Calculated properties

Calculations on a two-dimensional structure of ordered In$_{0.5}$Ga$_{0.5}$S$_{0.5}$Se$_{0.5}$ with r²SCAN yield a hole effective mass (harmonic mean over directions) of 0.641 mₑ.

Calculations on weberite-type NbLa$_{3}$O$_{7}$ in Pnma ((100) biaxial strain, ε = +1.2%) with GGA-PBEsol (remark: doubtful) yield a hole effective mass (harmonic mean over directions) of 3.223 mₑ.

With DFT-LDA, we obtain for InAl5P6 in C222 a hole effective mass (harmonic mean over directions) of 0.349 mₑ.

With GLLB-SC, we obtain for CB$_{4}$Cl$_{6}$O in R3m (under an applied pressure of 0.5 GPa) (remark: doubtful) a hole effective mass (harmonic mean over directions) of 4.716 mₑ.

Calculations on rock salt sodium fluoride in Fm$\bar{3}$m ((001)-plane biaxial strain: +1.6%, cell clamped out of plane) with TASK yield a hole effective mass (harmonic mean over directions) of 3.781 mₑ.

With GGA-PBEsol, we obtain for PbInTlCaCl$_{6}$ in R3 (constrained to the CaTlInPbBr$_{6}$ lattice) a hole effective mass (harmonic mean over directions) of 4.732 mₑ.

Calculations on ordered Hg$_{0.5}$Zn$_{0.5}$O in R$\bar{3}$m ((10$\bar{1}$0)-plane biaxial strain: -2.4%, cell clamped out of plane) with HSE (remark: doubtful) yield a hole effective mass (harmonic mean over directions) of 1.142 mₑ.

With r²SCAN+D3(BJ), we obtain for PbZn5Te6 in P3m1 a hole effective mass (harmonic mean over directions) of 0.351 mₑ.

Calculations on Ba$_{2}$OHI in P$\bar{1}$ (P$\bar{1}$ ordering, 57% unlike pairs) with GGA-PBEsol (remark: doubtful: it relaxed to a cell whose proportions differ from the given one's by over 8%) yield a hole effective mass (harmonic mean over directions) of 2.930 mₑ and a configurational energy (C2/m ordering taken as zero) of 6.153 meV/atom.

Calculations on C$_{4}$H$_{10}$N$_{2}$O$_{2}$ in Pnma ((100) biaxial strain, ε = -0.8%) with PBEsol+D3 yield a hole effective mass (harmonic mean over directions) of 3.175 mₑ.

Calculations on C$_{9}$H$_{9}$ClN$_{2}$O$_{2}$ in P$\bar{1}$ ((001) biaxial strain, ε = +2.4%) with DFT-LDA yield a hole effective mass (harmonic mean over directions) of 2.568 mₑ.

With HLE16, we obtain for ordered Al$_{0.75}$Ga$_{0.25}$GeSe in C2/m a hole effective mass (harmonic mean over directions) of 0.224 mₑ.

Calculations on Be$_{3}$Pb$_{3}$S$_{2}$Se$_{4}$ in Cm (uniaxial strain ∥ [010]: +1.5%) with GLLB-SC yield a hole effective mass (harmonic mean over directions) of 0.685 mₑ.

Calculations on HgPbSe$_{2}$ in P3m1 with GGA-PBEsol yield a hole effective mass (harmonic mean over directions) of 0.579 mₑ.

With DFT-LDA, we obtain for C$_{4}$Cl$_{4}$S$_{3}$ in P$\bar{1}$ (remark: doubtful) a hole effective mass (harmonic mean over directions) of 3.567 mₑ.

Calculations on Ga$_{2}$BaGeO$_{6}$ in R3 (R3 ordering, 33% unlike pairs) with TM yield a hole effective mass (harmonic mean over directions) of 1.491 mₑ.

With r²SCAN, we obtain for AgRaSF in P4/nmm (uniaxial strain ∥ [001]: -1.5%) a hole effective mass (harmonic mean over directions) of 0.816 mₑ, a ΔE vs. the undeformed cell of 0.707 meV/atom and a uniaxial stress (tension positive) of -0.586 GPa.

With r²SCAN+D3(BJ), we obtain for C$_{16}$H$_{6}$Cl$_{2}$N$_{4}$ in P2$_{1}$/c (under an applied pressure of 1.5 GPa) a hole effective mass (harmonic mean over directions) of 2.396 mₑ.

With r²SCAN, we obtain for strontium metatantalate (SrTa$_{2}$O$_{6}$) in P4/mmm ((001) biaxial strain, ε = +1%) (remark: doubtful) a hole effective mass (harmonic mean over directions) of 1.471 mₑ.

Calculations on NaAgTlAlS4 in I-4 (on the lattice of CuAgTlAlS4) with GGA-PBEsol yield a hole effective mass (harmonic mean over directions) of 1.193 mₑ.

Calculations on Ag$_{3}$POS$_{3}$ in Cm with r²SCAN yield a hole effective mass (harmonic mean over directions) of 0.702 mₑ.

With DFT-LDA, we obtain for hcp argon (under an applied pressure of 1 GPa) a hole effective mass (harmonic mean over directions) of 1.722 mₑ.

With HLE17, we obtain for Sb$_{2}$S$_{2}$Se in R$\bar{3}$m a hole effective mass (harmonic mean over directions) of 0.711 mₑ.

With r²SCAN, we obtain for InAlP2 in P3m1 (on the lattice of InAlAs2) a hole effective mass (harmonic mean over directions) of 0.277 mₑ.

With r²SCAN+rVV10, we obtain for SrPbSTe in R3m a hole effective mass (harmonic mean over directions) of 0.487 mₑ.

With r²SCAN, we obtain for ordered IrSbTe$_{0.25}$S$_{0.75}$ in R3 (constrained to the Ir$_{4}$Bi$_{4}$TeS$_{3}$ lattice) a hole effective mass (harmonic mean over directions) of 0.493 mₑ and a median photon energy of the optical transitions of 3.484 eV.

With HLE17, we obtain for Sc$_{2}$LuY$_{3}$O$_{9}$ in P3m1 a hole effective mass (harmonic mean over directions) of 1.288 mₑ.

Calculations on C$_{12}$H$_{16}$CdN$_{2}$S$_{8}$ in C2/m with DFT-LDA (remark: doubtful) yield a hole effective mass (harmonic mean over directions) of 2.877 mₑ.

Calculations on ordered Ta$_{1.5}$Nb$_{0.5}$O$_{5}$ in Cm (under an applied pressure of 4 GPa) with r²SCAN (remark: doubtful) yield a hole effective mass (harmonic mean over directions) of 2.082 mₑ.

With SCAN+rVV10, we obtain for TiZnCu$_{2}$Se$_{4}$ in I$\bar{4}$2m a hole effective mass (harmonic mean over directions) of 1.510 mₑ.

With r²SCAN, we obtain for lithium trisilicate (Li$_{2}$Si$_{3}$O$_{7}$) in Pbcm (uniaxial strain ∥ [100]: +0.8%) (remark: doubtful) a hole effective mass (harmonic mean over directions) of 4.534 mₑ.

Calculations on monoclinic benzene (C$_{6}$H$_{6}$) with r²SCAN (remark: doubtful) yield a hole effective mass (harmonic mean over directions) of 2.771 mₑ.